When a vacancy of O in wurtzite BeO (P63mc) (net spin 1 μB at charge +1 and 0 μB at charge 0) is calculated with HISS (remark: such values missed their lab check), the vertical emission energy for radiative electron capture at charge state +1 is 4.11 eV, the vertical optical ionization energy, electron to the conduction band, initial charge state 0 is 7.96 eV, the vertical emission energy for radiative capture of a hole by the defect in charge state 0 is 2.89 eV and the vertical photoionization energy for hole emission from charge state +1 is 6.74 eV.

We ran PBEsol on r2SCAN geometries on interstitially incorporated Ge in amorphous Ru37Ta37N26 (relaxed from the largest voids, mean over sites) (remark: the same calculation in r2SCAN missed its lab check; a learned potential made the glass; other atoms move most in some hops; single hops understate the barrier to diffusion) and found that its energy barrier of the most facile single hop is 1.14 eV and its solution energy at the saddle point of the lowest-barrier hop, relative to bulk Ge is 1.80 eV.

We ran ωB97X-D3(BJ) on the gas-phase ligand exchange IrH3F3 + BH3 → IrH4F2 + BH2F (remark: a species has a lower, rearranged form; a species is a high-lying quartet, not what would really form) and found that its reaction entropy ΔS_r (298 K, 1 bar) is 22.1 J/(mol K) and its ΣZPE(products) − ΣZPE(reactants) is -1.6 kJ mol⁻¹.

When γ-InSe (R3m) with Si on 6.25% of the In sites (1.1×10²¹ cm⁻³) (bulk layered crystal, periodic array of neutral dopants, site beside 3 Se and 1 In (in its layer's upper half, along z), at the undoped r2SCAN+rVV10 lattice, site symmetry 3m, no spin-orbit coupling) is calculated with r2SCAN on r2SCAN+rVV10 geometries (remark: not checked against measurements; another form is close in energy, and other methods may prefer it; one dopant per cell can't show mixed charge states), the free-electron-to-donor ratio n/N_D is 1.

We ran LAK on r2SCAN geometries on an O atom (bonded to 2 Ga and 1 Zn; 3.11 Å from the defect) at an O vacancy (charge +2; the missing O was bonded to 3 Ga; nearest metals Ga at 2.7 Å, Ga at 2.7 Å, Ga at 3.3 Å, Zn at 3.3 Å and Ga at 3.3 Å) in amorphous Ga-Zn oxide (Ga:Zn = 2:1) (remark: such values missed their lab check; a learned potential made the glass) and found that its nuclear quadrupole coupling constant C_Q of ¹⁷O is 5.26 MHz.

We ran rev-vdW-DF2 on the elementary step Si3H8* → SiH3SiHSiH3* + H* on the F-precovered (5.1 per nm²) Si-terminated PtSi(011) surface, axes b < a < c (1.58 nm² cell) and found that its silicon-hydrogen distance in the activated complex (bond being broken) is 2.00 Å, its magnitude of the imaginary frequency at the transition state in the rigid-slab approximation is 285 1/cm, its net QTAIM charge on the adsorbate in the transition state is 0.40 e and its ZPVE correction to the forward barrier height is -0.04 eV.

We ran DFT (r2SCAN) on Si substituting for Al at the coincidence interface of Al-terminated θ-CuAl2(001) with Ti(0001) (most stable site, one solute atom per 1.08 nm², matched at 3:15 surface cells, rotated by 15°, Ti strained by 0.1% and -3.6%) (remark: an idealized interface, with no sites tried inside the Ti; the partner has distorted; the host has moments that may be an artifact; the interface was relaxed in a higher electronic state) and found that its distance between the silicon solute and its closest copper neighbor is 2.40 Å, its distance between the silicon solute and its closest titanium neighbor is 2.51 Å, its distance between the silicon solute and its closest aluminum neighbor is 2.55 Å and its site volume of the Si solute from Voronoi tessellation is 14.8 Å^3.

When the W-N pair (W on Al's site and interstitial N) in Al (Fm-3m) (108-site supercell, 3.50 Å apart, sharing 2 host neighbours, N beside 4 Al) is calculated with RPBE on rescaled r2SCAN geometries (remark: not checked against measurements; the interaction reaches far, so further shells and periodic images may matter; may not be converged with the k-mesh), the binding energy (positive for attraction) is -0.110 eV.

When a C atom (bonded to O and Mo, and to O of the surface) of intact adsorbed Mo(CO)6 on bare (001) surface of monoclinic HfO2 (coverage 0.95 per nm²) is calculated with r2SCAN ΔSCF on r2SCAN+rVV10 geometries (remark: its lab check passed, but had no case like this; the surface is metastable, as it has a lower form; a bond of the surface opens), the binding energy E_b of the carbon 1s level with respect to the vacuum level of the surface without adsorbates (calibrated to one measured line) is 292.59 eV.

We ran DFT (r2SCAN) on Ru at the Zr position in ordered PbZr0.5Ti0.5O3 (#160) (remark: the spin is unsure) and found that its Ru site-projected magnetic moment inside the PAW augmentation sphere, defect charge -1 is 0.81 μB.

When the H interstitial paired with Zn at the Cu position in Cu2O (#224) (charge 0, C1 but nearly Cs symmetry, local vibrational mode: the 3rd highest of 3, in a phonon gap) is calculated with DFT (r2SCAN) (remark: the structure may be metastable in r2SCAN; may lie within the host's longitudinal optical band), the mode kinetic energy fraction on the defect H is 0.56, the fraction of the mode's kinetic energy on a nearby O atom (largest contribution among 3 such atoms) is 0.14, the fraction of the mode's kinetic energy on a nearby O atom (2nd largest contribution among 3 such atoms) is 0.08, the fraction of the mode's kinetic energy on a nearby O atom (3rd largest contribution among 3 such atoms) is 0.07 and the tilt of the defect H atom's oscillation direction away from ⟨110⟩ is 2 deg.

When a surface O atom (bonded to 3 Zr, and to Hf of the adsorbate; 0.7 Å below the adsorbate-free surface's top heavy atom) beside intact adsorbed HfCp2Cl2 on hydroxylated monoclinic ZrO2 (-111) facet with 4.5 μ-OH groups per nm² (coverage 0.75 per nm²) is calculated with r2SCAN+rVV10 (remark: partly dissociated, with a bond stretched by over 18%; at best metastable, as a reacted form is lower; a bond of the surface opens), the shortest O-Zr bond distance is 2.23 Å, the largest bonded O–Zr distance is 2.46 Å and the bond length between surface O and adsorbate Hf is 2.23 Å.